Simulation summary

YIn2S3 (P-3m1) by PET-OMat-S (machine-learned potential) => shear modulus (VRH average) 18.67 GPa, Hill Young's modulus EH 49.25 GPa, elastic constant C11 76.67 GPa, elastic constant C12 26.44 GPa, elastic constant C13 30.96 GPa, elastic constant C33 78.36 GPa
Mn2Al2Ge (P-3m1) by BEEF-vdW => formation enthalpy -0.14 eV/atom
VOBr (vanadium(III) oxybromide) (Pmmn) by rVV10 => N(E) within ~0.4 eV of EF 0.717 states/eV per atom, spin polarization near the Fermi level 99.96 %, highest Γ-point phonon frequency of the simulation cell 558.2 1/cm
Sr2Cu2CdO2S2 (I4/mmm) by OFR2 (remark: doubtful: the gap is so narrow that the bands may be crossed or inverted) => calculated bandgap 0.08 eV
SrRh2B2N (I4/mmm), at a pressure of 5 GPa by HSEsol => lowest Γ-point phonon frequency excluding acoustic modes (imaginary reported as negative) 135.0 1/cm
InSbSe2 (R-3m) by GGA-PBEsol => V/N 26.0 Å³ per atom
MgCuZn2 (Cmmm) by MACE-MPA-0 (machine-learned potential) => bulk modulus 69 GPa
Sc2SSe2 (Immm) by r²SCAN => calculated bandgap 0.76 eV
Sr2AgSb (R-3m) by MACE-MPA-0 (machine-learned potential) => formation enthalpy -0.70 eV/atom
Pb2SnS2Te (P-3m1), under uniaxial strain of +1.2% in the [0001] direction by HSE => calculated bandgap 0.50 eV
LuSeCl (F-43m) by vdW-DF-C09 => V/N 23.9 Å³ per atom
Zr4Si2CN (P-3m1), -0.75% isotropic strain within the (0001) plane by MACE-MPA-0 (machine-learned potential) => E(ε) − E(0) 1.554 meV per atom, avg. in-plane stress (+ = tension) -2.053 GPa